First-principles data

DFT (r2SCAN) gives a (101) slab of Cs3IO5 (space group #63) a surface energy per unit area of 0.32 J/m^2.
r²SCAN+rVV10 gives TlSn2Te3 (space group #164) a V/N of 32.1 A^3/atom.
DFT (r2SCAN) predicts that LiLa(CN2)2 (space group #11) has a G-modulus of 28 GPa and a modulus of elasticity in tension of 75 GPa.
DFT (r2SCAN) gives Sr2InNbO6 (space group #14) a net magnetization of 0.00 Bohr magnetons per atom.
AMSET without the carriers' screening of phonons (r²SCAN's bands fitted to HSE06's, with spin-orbit coupling) predicts that MgZn3Se4 (space group #121) has a p-type carrier mobility at 900 K computed with AMSET of 7 cm²/Vs, an AMSET-calculated p-type power factor maximized over carrier concentration at 900 K of 13.6 μW/(cm K²), a S (AMSET, p = 10¹⁹ cm⁻³, T = 900 K) of 486 μV/K, a p-type zT_max at 900 K for an assumed κ_lat of 0.70, a hole drift mobility along the second-best axis at T = 900 K from AMSET of 7 cm²/Vs and a polar optical phonon scattering rate of holes in the pure crystal at 900 K of 262.5 per ps.
HSE06 with spin-orbit coupling where it matters, averaged at 300 K gives Nb2PS10 (space group P21212) an average hole effective mass (HSE06) of 2.77 m_e.
HSE06, with r²SCAN's spin-orbit correction gives Sr2Ga2S5 (space group Pbca) (wavelength: 213, thickness: 2000, diameter: 80, bias: 5, gap: HSE06, bands: semilocal) a calculated photodiode band gap of 3.76 eV.
DFT (r2SCAN) gives Ta8Mn (space group I4/mmm) a net magnetization of 0.00 Bohr magnetons per atom.